1. Ga₃Pb₃Ge₂SbO₁₄ [P321], Vac_Ga× center, periodic cell with 46 atoms: DFT-PBEsol total spin magnetic moment of the cell 1 Bohr magnetons, largest local magnetic moment (spin contribution) 0.169 Bohr magnetons
2. thortveitite (Sc₂Si₂O₇) [C2/m], Te_Sc center, site fraction 1/8: DFT-PBEsol total spin magnetic moment of the cell 1 Bohr magnetons, largest local magnetic moment (spin contribution) 0.292 Bohr magnetons
3. Pt₂ZrS₂Se₄ [Cm], Sb_S center (next to 1 Pt and 2 Zr), dopant: Sb, 8.33%: r2SCAN+D3(BJ) total spin magnetic moment of the cell 1 Bohr magnetons, largest local magnetic moment (spin contribution) 0.276 Bohr magnetons
4. zircon (ZrSiO₄), W_Zr center, site fraction 1/8: BLYP total spin magnetic moment of the cell 1.999 Bohr magnetons, largest local magnetic moment (spin contribution) 1.603 Bohr magnetons
5. KNCO [R3m], Ge_N center, site fraction 1/16: HSE12 total spin magnetic moment of the cell 1 Bohr magnetons, largest local magnetic moment (spin contribution) 0.258 Bohr magnetons
6. GaInSe₂ [Pmma], Hg_In center, site fraction 1/8: r2SCAN+rVV10 (remark: doubtful: the moment doesn't fit the electron count, so bands are partly filled on this k-mesh) total spin magnetic moment of the cell 0.556 Bohr magnetons, largest local magnetic moment (spin contribution) 0.040 Bohr magnetons
7. ε-InSe [P6̄m2], Mo_In center (site 2 of 2), site fraction 1/16: rVV10 (remark: doubtful: the moment doesn't fit the electron count, so bands are partly filled on this k-mesh) total spin magnetic moment of the cell 2.778 Bohr magnetons, largest local magnetic moment (spin contribution) 1.720 Bohr magnetons
8. triclinic W₂La₂O₉, Sc_W center (5-fold site), site fraction 1/4: r2SCAN+rVV10 total spin magnetic moment of the cell 3 Bohr magnetons, largest local magnetic moment (spin contribution) 0.746 Bohr magnetons